DFT results

r²SCAN predicts that InAl5P2As4 [Pmm2] has a computed energy band gap of 1.57 eV.

PBE+D3(BJ) gives Bi3Se4 [R-3m] (+1.6% uniaxial deformation along [11-20], cell otherwise fixed) a computed energy band gap of 0.00 eV.

GW (G0W0 from PBE) gives Al2B2N3P [P3m1] a computed energy band gap of 1.82 eV.

r²SCAN predicts that MgSn4O5 [R3m] has a computed energy band gap of 0.39 eV.